Crystal; System; Functional; Remark; Result
surface reaction Mo(NH)F6(ads) → Mo(HF)NF5(ads) on Mo/N-terminated β-Mo2N(001); -; harmonic transition-state theory on rev-vdW-DF2; "this method missed its lab check on barriers; a reactant or product has no intact minimum; further bonds break past the saddle"; "log10 of the forward rate constant in s⁻¹ (200 °C) 5.4; log10 of the forward rate constant in s⁻¹ (300 °C) 6.8; log10 of the forward rate constant in s⁻¹ (400 °C) 7.7"
3R-indium(II) selenide; H interstitial (H_i); DD-RSH-CAM; "a lower state may be missing; this method missed its lab check"; "highest stable charge 1 e; lowest stable charge -1 e"